Compound & Space group & Case & Theory & Remark & Result & measured \\
\hline
hexagonal Ni$_{2}$SbTe$_{2}$ & P6$_{3}$/mmc, hexagonal & Mn$_{\mathrm{Ni}}$, doped with 25% manganese & PBE & - & average DOS within approximately ±0.4 eV of the Fermi level 0.588 states/eV per atom; spin polarization near E$_{F}$ -6.87 %; total spin moment per cell 3.086 Bohr magnetons; largest local spin magnetic moment μ$_{spin}$ 3.011 Bohr magnetons & - \\
AlNb$_{4}$C$_{3}$ MAX phase & - & - & PBE & - & average DOS within approximately ±0.4 eV of the Fermi level 0.296 states/eV per atom & - \\
monoclinic ordered MgIn$_{2}$Sb$_{0.5}$As$_{0.5}$ & Cc, monoclinic & - & PET-OMat-S (machine-learned potential) & - & ΔH$_{f}$ -0.10 eV atom⁻¹ & - \\
monoclinic ordered GaP$_{0.5}$As$_{0.25}$Sb$_{0.25}$ & Cm, monoclinic & (010)-oriented surface, 4.0 Å thick film & PET-OMat-S (machine-learned potential) & - & surface energy per unit area 0.44 J m⁻² & - \\
tetragonal ordered Mg$_{0.5}$Cd$_{0.5}$Te & I-42d, tetragonal & (110)-oriented surface, 9.1 Å thick film & HSE06@PBE & - & calculated band-gap energy 2.73 eV & - \\
cubic ordered Mg$_{0.75}$Cd$_{0.25}$S & Pm-3m, cubic & - & r2SCAN & - & Γ-point frequency of the computational cell's topmost phonon branch 297.3 cm-1; ΔH$_{mix}$ relative to CdS (Fm-3m) and MgS (Fm-3m) 26.64 meV atom⁻¹ & - \\
trigonal lithium hexafluorostannate & P-31m, trigonal & (10-10)-oriented surface, 8.7 Å thick film & RPBE & - & electron affinity χ 3.89 eV & - \\
C & - & B substituting for C in a sheet, 3.12% B & PBE & - & calculated energy of the lowest unoccupied state relative to the highest occupied state 0.000 eV & - \\
CuPt-ordered In$_{0.5}$Ga$_{0.5}$Sb & R3m, rhombohedral & (11-20)-oriented surface, 11.4 Å thick film & PBE+D3 & - & calculated E$_{g}$ (direct) 0.471 eV & bulk In0.5Ga0.5Sb (alloy, F-43m): band gap 0.34 eV \\
rhombohedral BiSbSTe$_{2}$ & R3m, rhombohedral & As$_{\mathrm{Te}}$ (next to 3 Bi and 3 S), doped at 1 in 14, biaxially strained by +1% in the (0001) plane & PBE+D3(BJ) & doubtful: the k-mesh, or the interpolation on it, may be too coarse & length of lattice vector c 28.60 angstrom; doped-site bond distance d$_{avg}$, averaged over the 6 nearest neighbours 3.092 angstrom; per-atom volume change ΔV/V$_{0}$ -0.927 % & - \\
rhombohedral AlB$_{3}$P$_{2}$As$_{2}$ & R3m, rhombohedral & Al$_{\mathrm{As}}$ (q = 0) (3-fold site), periodic cell with 32 atoms & LDA & doubtful & total spin moment per cell 0.111 Bohr magnetons; largest local spin magnetic moment μ$_{spin}$ 0.010 Bohr magnetons & - \\
orthorhombic TaTiSi$_{4}$ & Amm2, orthorhombic & Vac$_{\mathrm{Ti}}$ (q = 0), periodic cell with 30 atoms & r2SCAN & - & average DOS within approximately ±0.4 eV of the Fermi level 0.299 states/eV per atom & - \\
rhombohedral ordered Ga$_{0.5}$Al$_{0.5}$Sb$_{0.5}$As$_{0.5}$ & R3m, rhombohedral & - & PBE & - & mean atomic volume 26.8 Å³ per atom & - \\
1T-TaSe2 & P-3m1 & - & LDA & - & average DOS within approximately ±0.4 eV of the Fermi level 0.476 states/eV per atom & - \\
Y2Si3N4O3 & P-421m & (100) surface, 11.4 Å film & PBE & - & electron affinity χ 2.89 eV & - \\
trigonal ordered Cd$_{0.25}$Hg$_{0.25}$Zn$_{0.5}$S & P3m1, trigonal & (11-20)-oriented surface, 5.9 Å thick film & HSE06@PBE & - & calculated E$_{g}$ (direct) 3.023 eV & - \\
orthorhombic Nb$_{2}$TaCN$_{2}$ & Immm, orthorhombic & - & PET-OMat-S (machine-learned potential) & without LO-TO splitting & top zone-centre optical mode 718 cm-1 & - \\
Sn3Ge3SeS2Te3 & Cm & (010) surface, 12.4 Å film & revPBE & - & electron affinity χ 3.72 eV & - \\
orthorhombic ordered Hf$_{0.5}$Zr$_{0.5}$O$_{2}$ & Cmmm, orthorhombic & Si$_{\mathrm{Hf}}$, 1 of 4 replaced & HSE06@PBE & - & calculated widest gap in the density of states around E$_{F}$ 4.914 eV; calculated energy of the lowest unoccupied state relative to the highest occupied state 4.914 eV & - \\
rhombohedral Mo$_{6}$W & R-3, rhombohedral & (11-20)-oriented surface, 5.9 Å thick film & PBE & doubtful: it includes the strain energy of another functional's geometry & surface energy per unit area 3.22 J m⁻² & - \\
Zr4SiN3 & P2/m & - & revTPSS & - & average DOS within approximately ±0.4 eV of the Fermi level 0.409 states/eV per atom & - \\
orthorhombic zirconium orthogermanate & Cmmm, orthorhombic & (010)-oriented surface, 16.7 Å thick film & PBE & doubtful: it includes the strain energy of another functional's geometry & surface energy per unit area 1.01 J m⁻² & - \\
hcp aluminium & P6$_{3}$/mmc, hexagonal & (0001)-oriented surface, 7.0 Å thick film & PBE & - & mean nearest-neighbor separation 2.855 angstrom; film thickness t from the outermost nuclear positions 4.668 angstrom; min. internuclear distance 2.855 angstrom & - \\
palladosilicide (dipalladium silicide) & - & (10-10)-oriented surface, 5.6 Å thick film & PBEsol & - & vacuum work function 4.79 eV & Pd2Si (P-62m): work function 5.1 eV (approximate mid-value of reported values) \\
Ga2AlAs3 & P3m1 & Bi substituting for As (site 5 of 6), 16.7% Bi & PBEsol & - & length of lattice vector a 4.098 angstrom; length of lattice vector c 20.13 angstrom; doped-site bond distance d$_{avg}$, averaged over the 4 nearest neighbours 2.662 angstrom; per-atom volume change ΔV/V$_{0}$ 6.015 % & - \\
NiH & Fm-3m & - & LDA & doubtful & average DOS within approximately ±0.2 eV of the Fermi level 0.384 states/eV per atom & - \\
trigonal ordered ZnSe$_{0.5}$S$_{0.5}$ & P3m1, trigonal & Al$_{\mathrm{Zn}}$ (next to 3 S and 1 Se), 1 of 16 replaced & r²SCAN+rVV10 & doubtful & total spin moment per cell 0.002 Bohr magnetons; largest local spin magnetic moment μ$_{spin}$ 0.000 Bohr magnetons & - \\
trigonal Si$_{2}$CGe & P3m1, trigonal & (11-20)-oriented surface, 5.3 Å thick film & optB86b-vdW & - & average DOS within approximately ±0.2 eV of the Fermi level 0.532 states/eV per atom & - \\
GeC & C2 & Ga substituting for Ge (site 1 of 3), 1 in 15 & r2SCAN & - & average DOS within approximately ±0.4 eV of the Fermi level 0.236 states/eV per atom & - \\
W2Ta & P-3m1 & (10-10) surface, 11.8 Å film & PBE & - & vacuum work function 4.21 eV & - \\
orthorhombic Hf$_{2}$As$_{2}$BrI & Pmm2, #25 & sheet, 1 monolayer & LDA & doubtful & average DOS within approximately ±0.2 eV of the Fermi level 0.096 states/eV per atom & - \\
ScYO3 & C2/m & (100) surface, 5.8 Å film & PBEsol & - & surface energy per unit area 0.81 J m⁻² & - \\